[r²SCAN] B₂Fe₅Ge in I4/mcm, #140, interstitial cobalt atom: volume that one added Co atom takes up = 14.6 Å³, change of the cell's net moment with one Co atom added = 1.07 μB
[HSE06] Be₂Te₃Zn in Cc, #9: calculated least direct gap = 3.12 eV
[r²SCAN] O₅₆SnV₁₆Zr₇ in R-3, #148: density = 2.94 g/cm³, energy above competing phases = 0 meV/atom, cohesive energy = 6.28 eV/atom
[r²SCAN+rVV10] BaGa₂S₂Se₂ in Cccm, #66: calculated band gap = 2.50 eV
[r²SCAN] CoSiV₆ in Pm-3, #200, (2 1 1) surface, no spin: work function = 4.21 eV
[r²SCAN+rVV10] LiNO₂·H₂O in P2₁/c, #14, (1 0 0) surface: semilocal electron affinity = 3.31 eV, semilocal ionisation energy = 6.53 eV
[HSE06] La₇N₁₆O₈SbTa₈ in P1, #1: density = 9.08 g/cm³, energy above competing phases = 88 meV/atom
[DD-r²SCANH with spin-orbit coupling] HfMgN₂ in I4₁/amd, #141: calculated band gap = 1.96 eV